{"formula": "rhombohedral InBNP", "sg": "R3m", "xc": "r2SCAN meta-GGA", "hole mass (harmonic mean over directions) [m_e]": 0.247}
{"formula": "trigonal AsGa3N4", "sg": "P3m1", "xc": "rSCAN", "remark": "doubtful: it includes the strain energy of another functional's geometry", "formation energy [eV per atom]": -0.10}
{"formula": "orthorhombic ordered W5Ge0.5Si2.5", "sg": "Fmm2", "xc": "GGA-PBEsol", "density of states within about 0.4 eV of the Fermi level [states/eV per atom]": 0.559}
{"formula": "hexagonal ordered W0.5Mo0.5SSe", "sg": "P-6m2", "case": "uniaxial strain ε = +0.5% along [1-100]", "xc": "DFT-LDA", "electron effective mass [electron masses]": 0.61}
{"formula": "trigonal Ge7C", "sg": "P3m1", "xc": "GGA-PBE", "density [g/cm³]": 5.152, "mean distance to the nearest neighbour [Å]": 2.314, "lattice constant a [Å]": 3.885, "lattice constant c [Å]": 12.83, "mean distance from the C site to its 4 nearest neighbours [Å]": 2.242}
{"formula": "trigonal MoSSe", "sg": "P-3m1", "case": "-3% (0001) biaxial strain", "xc": "PBE+D3(BJ)", "lowest optical phonon at the zone centre (negative if imaginary) [cm⁻¹]": 34.88}
{"formula": "hexagonal VSnS4", "sg": "P-6m2", "xc": "PBE+D3(BJ)", "volume [Å³ per atom]": 18.9}
{"formula": "Si3C5", "sg": "P-43m", "xc": "GGA-PBE", "formation energy [eV per atom]": 0.14}
{"formula": "monoclinic TiSi2O6", "sg": "C2", "case": "-2% (001) biaxial strain", "xc": "GGA-PBE", "volume [Å³ per atom]": 14.7}
{"formula": "rhombohedral ordered Sn0.1Ge0.1Si0.8", "sg": "R3m", "case": "+1.5% (0001) biaxial strain", "xc": "GGA-PBE", "strain normal to the (0001) plane [%]": -0.559}
{"formula": "rhombohedral ordered Ga0.4Al0.6As0.6Sb0.4", "sg": "R3m", "xc": "SCAN", "remark": "doubtful: it includes the strain energy of another functional's geometry", "formation energy [eV per atom]": -0.35}
{"formula": "orthorhombic Ni3FeMn2", "sg": "Pmmm", "xc": "MEAM (force field)", "bulk modulus [GPa]": 168}